First-principles data

Compound  Symmetry  Functional  Net magnetic moment [μB per atom]
V$_3$Te$_2$Se  Pmmn, No. 59  r2SCAN+rVV10  0.00
ordered Ga$_{0.2}$Al$_{0.8}$N  P6$_3$mc, No. 186  DFT-r2SCAN  0.00
NaSrNb3Te3O18  P-3m1  DFT-PBEsol  0.00
OsZrTe  F-43m, No. 216  DFT-r2SCAN  0.00